| Formula | Space group | Functional | Remark | Energy of mixing from GeSc2Te4 and GeBi2Te4 in the I-4m2 structure [meV/atom] |
|---|---|---|---|---|
| GeScBiTe4 | I-4m2 | PET-OMAD-S (machine-learned potential) | doubtful: the cell and its end members may not have kept one structure | 29.16 |